DFT results

ZrPa3S4 in Pm-3m | r²SCAN | total magnetic moment per atom 0.00 Bohr magnetons per atom